At the r2SCAN on r2SCAN+rVV10 geometries level, a surface Ru atom (bonded to 6 Al and 4 Ru, and to Br of the adsorbate; 0.1 Å above the adsorbate-free surface's top heavy atom; one of 5 alike) beside reacted TiBr4 (split into Br3Ti (on Al and Ru) and Br (on Ru)) on bare (110) face of RuAl (adsorbed at a surface density of 1.00 × 10¹⁴ per cm²) (remark: other products may be lower) shows a Ru Bader charge (ground state) of -1.60 e, an atoms-in-molecules (AIM) charge on Ru with the core vacancy present and its charge counted of -1.44 e and an initial-state Ru 3d5/2 CLS range over like atoms (max − min) of 0.14 eV.